formula  case  functional  remark  result
AlN(0001) slab with three F adatoms per four first-layer Al atoms  surface Al atom (bonded to 3 N, and to Cl of the adsorbate; 1.7 Å below the adsorbate-free surface's top heavy atom) beside intact adsorbed HCl, adsorbed at an areal density of 1.00/nm²  r2SCAN ΔSCF on r2SCAN+rVV10 geometries  its lab check passed, but had no case like this; the slab has an unscreened polarization field; the slab's own field lowers the top's lines by roughly 0.55 eV against the substrate's; at best metastable, as a reacted form is lower; a bond of the surface opens  Al 2p3/2 CLS relative to the substrate component 0.44 eV; initial-state contribution to the Al 2p3/2 core-level shift relative to the substrate peak 0.29 eV
clean W(110)  Al atom (bonded to 3 C, and to 3 W of the surface) of intact adsorbed AlEt3, adsorbed at an areal density of 0.88/nm²  PBEsol ΔSCF on r2SCAN+rVV10 geometries  not checked against measurements; at best metastable, as a reacted form is lower  core-level Al 2p3/2 binding-energy shift (relative to Al bonded to 3 C in gaseous AlEt3, after adding the adsorbate-free surface's work function) -1.60 eV
(OH + H)/Ge(100)-(2×1) (one pair per dimer, all OH on one side of the row)  Al atom (in AlCl2; bonded to 2 Cl, and to 2 O of the surface) of the adsorbed product of the step O-H* + AlCl3 → O-AlCl2* + HCl, adsorbed at an areal density of 0.78/nm²  HSE06 ΔSCF on r2SCAN+rVV10 geometries  not checked against measurements; the product may have lower forms  ΔEB(Al 2p3/2) relative to Al bound to 3 Cl in AlCl3(g) -3.63 eV
F/a-HfO2 at 6.7 F atoms nm⁻²  Al atom (bonded to 3 Cl, and to F of the surface) of intact adsorbed AlCl3, adsorbed at an areal density of 0.84/nm²  PBEsol ΔSCF on r2SCAN+rVV10 geometries  not checked against measurements; one small patch, and a learned potential made the glass; the surface is metastable, as it has a lower form  ΔEB(Al 2p3/2) relative to Al bound to 3 Cl in AlCl3(g) -0.95 eV